## bare C54-phase TiSi2(001), surface Ti atom (bonded to 7 Si, and to O of the adsorbate; 0.1 Å above the adsorbate-free surface's top heavy atom) beside intact adsorbed SiMe3(OMe), adsorbed at a surface density of 0.64 × 10¹⁴ per cm²
RPBE ΔSCF on r²SCAN+rVV10 geometries results
remark: its lab check passed, but had no case like this; the thin slab distorts; the surface is metastable, as it has a lower form; its calibration, in a metal, may not carry over; at best metastable, as a reacted form is lower; a bond of the surface opens
Ti 2p3/2 binding energy (referenced to the Fermi level, calibrated to one measured line): 454.07 eV